Simulation summary

| crystal | symmetry | theory | result |
|---|---|---|---|
| AgMo6Se6 | C2/m | r²SCAN+rVV10 | V/N 21.5 A^3/atom |
| LaCeTi2O6 | Pmn21 | r²SCAN+U shifted to the HSE06 gap | refractive index n along [100] at λ = 589 nm 2.66; refractive index along the b axis at 589 nm 3.12; refractive index for 589 nm light polarised parallel to the c-axis 2.91 |
| BaSrHfZrO6 | P21 | r²SCAN shifted to the HSE06 gap | direct absorption onset at α = 1 μm⁻¹ 5.41 eV; computed onset energy in excess of the band gap Eg 0.21 eV; direct absorption onset at α = 10 μm⁻¹ 5.84 eV; direct contribution to the absorption coefficient at 589 nm 0.00 per μm; theoretical maximum power conversion efficiency of a 0.5 μm thick solar cell from direct absorption 0.0 % |
| AgCr(PO4)2 | P-1 | r²SCAN+U | mean Bader atomic volume of silver 20.1 Å3; mean Bader atomic volume of chromium 6.8 Å3; mean Bader atomic volume of phosphorus 2.8 Å3; mean Bader atomic volume of oxygen 14.2 Å3 |
| Mg5Pt6In | Immm | r2SCAN | mean Bader atomic volume of magnesium 5.2 Å3; mean Bader atomic volume of platinum 24.8 Å3; mean Bader atomic volume of indium 14.9 Å3 |
| PbPdIrO6 | P-31c | HSE06 | computed band gap 0.57 eV |
| VNi4Pt4 | I4/mmm | r2SCAN | bulk elastic modulus 242 GPa |
| Mg3Pd2 | R-3 | r2SCAN | free-carrier plasma energy without interband screening 5.53 eV; lowest of the three principal unscreened plasma energies 5.33 eV; lowest plasmon excitation energy 8.29 eV; localised surface plasmon Q factor (−ε1/ε2) for 633 nm light 1.3; αs (opaque sample) 23 %; luminous transmittance of a 10 nm thick film 38 % |
| RbK3Mg2Ge2 | Pm | HSE06 | computed band gap 0.20 eV |
| Np3CmO8 | R-3m | HSE06 | computed band gap 1.63 eV |
| Ag5Au4Al | P-1 | r2SCAN | total DOS at the Fermi energy calculated with SOC 0.27 per eV per atom |
| Pd2RhSn | P4/mmm | r2SCAN | bulk elastic modulus 184 GPa |
| RhPt2Ag | R-3m | r2SCAN | total DOS at the Fermi energy calculated with SOC 0.98 per eV per atom |
| LaY3Mo4O14 | P-1 | r²SCAN+U | NN Mo–O separation 2.00 Å; NN Y–O separation 2.21 Å; NN La–O separation 2.35 Å |
| SrCaGaSi | Amm2 | r2SCAN | interband ε2 at 3 eV 12; interband ε2 at 5 eV 6.0 |
| SnIr2Se5 | P2/m | r²SCAN+rVV10 | 5s-projected electron count per Sn site in the occupied bands 1.4; occupied Sn 5s band centre relative to the VBM -7.51 eV; 5p-projected electron count per Sn site in the occupied bands 2.2; 5d-projected electron count per Ir site in the occupied bands 7.8; occupied Ir 5d band centre relative to the VBM -3.09 eV; 4p-projected electron count per Se site in the occupied bands 4.3 |
| ZnCrF5 | P21/c | HSE06 | maximum magnitude of the atomic-sphere moment μ(Cr) 2.40 μ_B |
| C4H6O2N2 | P21/c | r²SCAN+rVV10 | Vzz at the O nucleus -13.0 ×10²¹ V/m²; EFG asymmetry (O) 0.63; O quadrupolar coupling magnitude 8.04 MHz; highest nuclear quadrupole resonance frequency of oxygen 2.26 MHz; Vzz at the N nucleus -6.92 ×10²¹ V/m²; EFG asymmetry (N) 0.47 |
| C13H11NO4 | P-1 | r²SCAN+rVV10 | V/N 9.2 A^3/atom |
| La7Ni3 | P63mc | r2SCAN | optical reflectivity R at 450 nm 57 %; optical reflectivity R at 550 nm 65 %; optical reflectivity R at 633 nm 64 %; optical reflectivity R at 650 nm 64 % |
| ScTiPd4Al2 | P4/mmm | r2SCAN | bulk elastic modulus 155 GPa |
| MgTlSb | Pnma | r²SCAN+rVV10 | NN Mg–Sb separation 2.86 Å; NN Tl–Sb separation 3.34 Å |
| Y6NS5 | C2/m | r2SCAN | elastic stiffness constant C46 27.8 GPa |
| Y4AsTe3 | I4/mmm | r²SCAN+rVV10 | average partial charge on yttrium by Bader partitioning 1.67 e; average partial charge on arsenic by Bader partitioning -2.02 e; average partial charge on tellurium by Bader partitioning -1.56 e |